Simulation summary

Calculations on a two-dimensional crystal of molybdenum(VI) oxide (MoO3) (-0.75% biaxial strain in its plane) with DFT-PBEsol yield a conduction band minimum below the vacuum level of 6.91 eV.

Calculations on HfZrSe4 (space group Pmmn) with DFT-PBE yield a computed min. direct gap of 0.295 eV.

With rev-vdW-DF2, we obtain for tetragonal SrPbCl4 (space group P4/nmm) a formation energy of -1.86 eV atom⁻¹.

With DFT-r2SCAN, we obtain for tetragonal SnCdS2 (space group P4/mmm) a formation energy of -0.54 eV atom⁻¹.

With PET-OMat-S (machine-learned potential), we obtain for Co3PdGe4 (space group Pm) a bulk modulus K of 145 GPa.

With DFT-r2SCAN, we obtain for LuAlTa2O8 (space group P2) a conduction-band effective mass of 2.47 m_0.

Calculations on hexagonal InAl2N3 (space group P63mc) (+1.12% shear strain between [1-100] and [0001]) with DFT-PBEsol yield a ΔE vs. the undeformed cell of 0.337 meV/atom and a τ of 0.796 GPa.

With SevenNet-l3i5 (machine-learned potential), we obtain for rhombohedral CoZnSi2As2 (space group R3m) (remark: doubtful: it relaxed to a cell whose proportions differ from the given one's by over 8%) a formation energy of -0.12 eV atom⁻¹.

Calculations on tetragonal SrPbTi2O6 (space group I-42m) (+1% biaxial strain in the (001) plane, other dimensions held) with DFT-PBEsol (remark: doubtful) yield a conduction-band effective mass of 0.63 m_0.

Calculations on Pb2ZrTiO6 (space group P4/mmm) (started as P4/mmm) with DFT-PBE (remark: without LO-TO splitting) yield a top zone-centre optical mode of 761 cm⁻¹.

With PET-OMAD-S (machine-learned potential), we obtain for cubic NbRuAgAl (space group F-43m) a formation energy of -0.11 eV atom⁻¹.

With DFT (LDA), we obtain for NiAs-type MoN (space group P63/mmc) an electronic density of states near the Fermi level (within about 0.2 eV) of 0.459 states/eV per atom and a Fermi-surface average of vF of 7.206 10⁵ m/s.

Calculations on Ba2FeMoSe6 (space group I4/m) with DFT-PBEsol (remark: doubtful) yield a unit-cell parameter a of 6.445 angstrom, a cell length c of 11.82 angstrom, a ρ of 6.087 g/cm^3, a mean distance to the closest neighbouring atom of 2.610 angstrom, a shortest center-to-vertex distance in the Se coordination polyhedron of 2.355 angstrom and a longest Se–neighbour distance in the first coordination sphere of 2.677 angstrom.

With DFT-PBEsol, we obtain for cubic MnAuNiIn (space group P-43m) a magnetization M of 0.99 μB per atom.

With PBE+U, we obtain for CoMn2O5 (space group Amm2) a formation energy of -1.67 eV atom⁻¹.

With PET-OMAD-S (machine-learned potential), we obtain for monoclinic GeSiO4 (space group P2) (-1% uniaxial strain along [001]) a mean atomic volume of 13.1 Å3/atom.